Task: estimate the PET-MAD-S 1.6 (machine-learned potential) result for trigonal HfTiVN3 (P-3m1) (ordered P-3m1 structure with 33% unlike-atom pairs).
Answer: formation enthalpy -1.70 eV atom⁻¹

Q: What does rev-vdW-DF2 give for hexagonal WSTe (P-6m2)?
A: The formation enthalpy is -0.43 eV atom⁻¹.

Q: What does optB86b-vdW give for 2H-SiC (P6_3mc) (wurtzite starting geometry) (remark: doubtful: it includes the strain energy of another functional's geometry)?
A: The formation enthalpy is -0.28 eV atom⁻¹.
Experiment gives SiC (3C, F-43m) a formation enthalpy of -66.9 kJ/mol, or -0.347 eV/atom (300 K).

Task: estimate the MACE-MPA-0 (machine-learned potential) result for monoclinic Ti3W9Al4 (C2).
Answer: formation enthalpy -0.15 eV atom⁻¹

Task: estimate the LDA result for orthorhombic CoNiCuAl3 (Amm2).
Answer: formation enthalpy -0.55 eV atom⁻¹

Q: What does PBE+U give for KCoHf2F11 (C2/m)?
A: The formation enthalpy is -3.69 eV atom⁻¹.

Q: What does PBEsol give for monoclinic Mn3Fe3Ga2 (C2/m)?
A: The formation enthalpy is -0.05 eV atom⁻¹.

Q: What does PBE+D3(BJ) give for trigonal Ga2Al4PAs5 (P3m1) (remark: doubtful: it includes the strain energy of another functional's geometry)?
A: The formation enthalpy is -0.41 eV atom⁻¹.

Q: What does SevenNet-l3i5 (machine-learned potential) give for α-cristobalite GeO2 (P41212)?
A: The formation enthalpy is -1.61 eV atom⁻¹.
In experiments on GeO2 (phase not stated), the formation enthalpy is -580 kJ/mol (298 K).

Task: estimate the PBE result for tetragonal Ti2Sn3O10 (P-42_1m).
Answer: formation enthalpy -2.16 eV atom⁻¹

Task: estimate the LAK result for tetragonal Ba2FeNbO6 (P4/mmm) (remark: doubtful: it includes the strain energy of another functional's geometry).
Answer: formation enthalpy -2.78 eV atom⁻¹

Q: What does PBEsol give for Pb2Si3C3Sn2 (R3m) (remark: doubtful: it includes the strain energy of another functional's geometry)?
A: The formation enthalpy is 0.38 eV atom⁻¹.

Q: What does LDA give for In4Se3S (P3m1) (remark: doubtful: it includes the strain energy of another functional's geometry)?
A: The formation enthalpy is -0.54 eV atom⁻¹.

Q: What does PBEsol give for rhombohedral ordered Ga1.5Al0.5S3 (R3)?
A: The formation enthalpy is -0.70 eV atom⁻¹.

Task: estimate the PBEsol result for Pb3Si3N8 (Pm) (remark: doubtful: it includes the strain energy of another functional's geometry).
Answer: formation enthalpy 0.05 eV atom⁻¹

Q: What does PBEsol give for orthorhombic Bi2TiInO6 (Amm2)?
A: The formation enthalpy is -1.73 eV atom⁻¹.